Simulation summary

Formula, Case, Functional, Remark, ¹¹⁵In nuclear quadrupole coupling constant (C_Q) [MHz]
amorphous InGaZnO4 generated with a cooling rate of 270 K/ps, "In atom (bonded to 5 O; 3.93 Å from the defect) at an O vacancy (charge +2; the missing O was bonded to 2 In and 1 Zn; nearest metals Zn at 2.0 Å, In at 2.5 Å, In at 2.6 Å, Zn at 2.8 Å and Zn at 3.0 Å)", LAK on r²SCAN geometries, "such values missed their lab check, which had only other elements; a learned potential made the glass; includes a lasting rearrangement of the glass", -204